{"compound": "trigonal In2GaAs3", "space_group": "P3m1, trigonal", "system": "neutral As on the Ga site (As_Ga), 24-site supercell, all Δμ = 0 relative to the elemental phases", "method": "DFT (PBEsol)", "remark": "doubtful", "defect formation enthalpy ΔHf [eV]": 1.5}
{"compound": "Cs3TeF", "space_group": "Pm-3m", "system": "neutral Te vacancy, 35-atom cell, from the pure elements", "method": "PBE+D3(BJ)", "defect formation enthalpy ΔHf [eV]": 4.0}
{"compound": "rhombohedral TiTaSi2", "space_group": "R-3m, rhombohedral", "system": "neutral native Ti interstitial (Ti_i), 28-site supercell, all Δμ = 0 relative to the elemental phases", "method": "DFT (PBE)", "defect formation enthalpy ΔHf [eV]": 0.5}
{"compound": "rhombohedral ordered Ge1.5Si1.5N4", "space_group": "R-3m, rhombohedral", "system": "neutral N monovacancy (V_N) (next to 3 Ge and 1 Si), 28-site supercell, all Δμ = 0 relative to the elemental phases", "method": "DFT (PBE)", "defect formation enthalpy ΔHf [eV]": 3.3}
{"compound": "Al2PAs", "space_group": "P-4m2", "system": "neutral Al vacancy, 32-atom cell, from the pure elements", "method": "MACE-MPA-0 (machine-learned potential)", "defect formation enthalpy ΔHf [eV]": 3.5}
{"compound": "Ge3Si7", "space_group": "Imm2", "system": "neutral Ge vacancy (site 1 of 2), 30-atom cell, Si-rich", "method": "SevenNet-0 (machine-learned potential)", "defect formation enthalpy ΔHf [eV]": 2.4}
{"compound": "rhombohedral MgZn5O6", "space_group": "R3, rhombohedral", "system": "neutral Zn monovacancy (V_Zn) (site 1 of 3), 24-site supercell, all Δμ = 0 relative to the elemental phases", "method": "PW91", "remark": "doubtful: it includes the strain energy of another functional's geometry", "defect formation enthalpy ΔHf [eV]": 6.1}
{"compound": "rhombohedral CoCu5", "space_group": "R-3m, rhombohedral", "system": "neutral Cu on the Co site (Cu_Co), supercell of 24 atoms, under copper-rich conditions", "method": "PET-OMat-S (machine-learned potential)", "defect formation enthalpy ΔHf [eV]": 2.3}
{"compound": "hexagonal AuCuSn2", "space_group": "P-6m2, hexagonal", "system": "neutral Cu on the Au site (Cu_Au), 32-site supercell, all Δμ = 0 relative to the elemental phases", "method": "r2SCAN meta-GGA", "defect formation enthalpy ΔHf [eV]": 0.4}
{"compound": "Ti4InAlC2", "space_group": "P-6m2", "system": "neutral Al-on-Ti antisite (site 1 of 2), 32-atom cell, from the pure elements", "method": "DFT (PBEsol)", "remark": "doubtful: it includes the strain energy of another functional's geometry", "defect formation enthalpy ΔHf [eV]": 1.9}
{"compound": "InGaSb2", "space_group": "P3m1", "system": "neutral H interstitial, 36-atom cell, from the pure elements", "method": "PBE+D3", "remark": "doubtful: it includes the strain energy of another functional's geometry", "defect formation enthalpy ΔHf [eV]": 1.2}
{"compound": "layered α-LiAlO2", "system": "neutral O monovacancy (V_O), 28-site supercell, all Δμ = 0 relative to the elemental phases", "method": "DFT (PBE)", "remark": "doubtful: it includes the strain energy of another functional's geometry", "defect formation enthalpy ΔHf [eV]": 6.8}
{"compound": "trigonal HfTi2N3", "space_group": "P-3m1, trigonal", "system": "neutral N monovacancy (V_N) (next to 6 Ti), 24-site supercell, all Δμ = 0 relative to the elemental phases", "method": "PET-OMAD-S (machine-learned potential)", "defect formation enthalpy ΔHf [eV]": 2.9}
{"compound": "monoclinic Cd6S3Se2Te", "space_group": "Cm, monoclinic", "system": "neutral Cd monovacancy (V_Cd) (site 5 of 6), 36-site supercell, all Δμ = 0 relative to the elemental phases", "method": "LAK", "remark": "doubtful: it includes the strain energy of another functional's geometry", "defect formation enthalpy ΔHf [eV]": 3.4}
{"compound": "tetragonal NaAuF4", "space_group": "I4/mcm, tetragonal", "system": "neutral F monovacancy (V_F), 24-site supercell, all Δμ = 0 relative to the elemental phases", "method": "DFT-LDA", "remark": "doubtful: it includes the strain energy of another functional's geometry", "defect formation enthalpy ΔHf [eV]": 3.4}
{"compound": "GeSi4C", "space_group": "P3m1", "system": "neutral C vacancy, 24-atom cell, from the pure elements", "method": "PET-OMat-S (machine-learned potential)", "defect formation enthalpy ΔHf [eV]": -0.8}
{"compound": "tetragonal ZrSiTe", "space_group": "P4/nmm, tetragonal", "system": "neutral Zr monovacancy (V_Zr), 24-site supercell, all Δμ = 0 relative to the elemental phases", "method": "DFT (PBE)", "remark": "doubtful: it includes the strain energy of another functional's geometry", "defect formation enthalpy ΔHf [eV]": 4.0}
{"compound": "hexagonal MoSSe", "space_group": "P-6m2, hexagonal", "system": "neutral Se on the Mo site (Se_Mo) (next to 6 S), 24-site supercell, all Δμ = 0 relative to the elemental phases", "method": "optB88-vdW", "defect formation enthalpy ΔHf [eV]": 6.1}
{"compound": "monoclinic ordered Hf0.5Zr0.5O2", "space_group": "Pc, monoclinic", "system": "neutral O monovacancy (V_O) (site 3 of 4), 24-site supercell, all Δμ = 0 relative to the elemental phases", "method": "MACE-MPA-0 (machine-learned potential)", "defect formation enthalpy ΔHf [eV]": 6.2}
{"compound": "rhombohedral ordered InP0.5As0.5", "space_group": "R3m, rhombohedral", "system": "neutral As on the In site (As_In) (next to 1 As and 3 P), 28-site supercell, all Δμ = 0 relative to the elemental phases", "method": "PBE+D3(BJ)", "remark": "doubtful: it includes the strain energy of another functional's geometry", "defect formation enthalpy ΔHf [eV]": 1.7}
{"compound": "tetragonal Si", "space_group": "I4_1/amd, tetragonal", "system": "neutral lattice vacancy (V_Si), (001) biaxial strain ε = +1%, 32-atom cell, relative to the pure elements", "method": "MACE-MPA-0 (machine-learned potential)", "defect formation enthalpy ΔHf [eV]": 2.6, "lab value": "Si (Fd-3m): vacancy formation energy = 4 eV (single crystal, approximate value, deduced from VH4 complex concentration, quenching of hydrogen-doped samples)"}
{"compound": "In2GaAlP4", "space_group": "Pmm2", "system": "neutral In-on-Ga antisite, 32-atom cell, from the pure elements", "method": "MACE-MPA-0 (machine-learned potential)", "defect formation enthalpy ΔHf [eV]": 0.4}
{"compound": "BiScSeTe2", "system": "neutral Bi vacancy in a sheet, 20-atom cell, from the pure elements", "method": "DFT (PBEsol)", "defect formation enthalpy ΔHf [eV]": 1.6}
{"compound": "trigonal NaS", "space_group": "P31m, trigonal", "system": "neutral native Na interstitial (Na_i), supercell of 36 atoms, under sulfur-rich conditions", "method": "MACE-MPA-0 (machine-learned potential)", "defect formation enthalpy ΔHf [eV]": 1.3}